BiSbSe4 (space group P-1) / MS-PBEl / hole effective mass (harmonic mean over directions): 0.344 m0
SnGe5Te6 (space group Pm, monoclinic), C_Ge (site 3 of 3), 1/10 substitution / r2SCAN meta-GGA / lattice parameter a: 4.457 Å / length of lattice vector b: 12.54 Å / length of lattice vector c: 6.132 Å / ⟨dNN⟩ (dopant site, 6-fold coordination): 2.982 Å / atomic volume change ΔΩ/Ω0: -2.333 %
FeAl6 (space group Cmcm), Sn substituting for Al (site 1 of 3), 1 in 24 / HSE06 hybrid DFT / DOS within ~0.4 eV of EF: 0.251 states/eV per atom
Ge6SSe2Te3 (space group P1, triclinic), neutral Se_Ge (next to 1 S, 4 Se and 1 Te), vs. pure elements, 24 atoms/cell / SCAN+rVV10 (remark: doubtful: it includes the strain energy of another functional's geometry) / ΔEf: 1.33 eV
Au3Ag4In2(100) surface (space group C2/m, monoclinic), 8.8 Å thin film / HSE06 hybrid DFT / E_vac − EF: 4.14 eV
Mg6In2N (space group P4/mmm, tetragonal), Sn_In, 1/8 substitution / r2SCAN+D3(BJ) / substitution energy: -0.23 eV
rock-salt scandium monosulfide, Cr_Sc, 1/16 substitution / MS-B86bl (remark: doubtful: it includes the strain energy of another functional's geometry) / substitution energy: 2.55 eV
ZrIrSi (space group Pnma, orthorhombic) / SCAN+rVV10 / DOS within ~0.4 eV of EF: 0.497 states/eV per atom